Simulation summary

crystal, system, functional, remark, "minimum segregation energy over all sites, relative to a substitutional site in bulk Mo (negative if bound) [eV]"
solute Mn at a Σ = 3 (110) twist boundary in BCC Mo, one solute atom per 0.84 nm², r2SCAN, this method missed its lab check, -0.06